DFT results

Q: What does DD-PBE0 on HSE06 geometries give for Fe_Si in alpha-quartz SiO2 [P3221] (charge -2, spin 2, about C2 symmetry, nucleus: O with 1 Si at 1.55 Å and 1 Fe at 1.95 Å, 1.95 Å from the atom with the most spin, mean of 2 alike)?
A: The a_iso(¹⁷O) is -9.19 MHz, the ¹⁷O anisotropic HFCC A_aniso (A∥ = A_iso + 2A_aniso) is -1.17 MHz, the oxygen-17 quadrupole coupling constant (QCC) is -2.77 MHz and the Voronoi atomic spin population ρ is 0.053 electrons.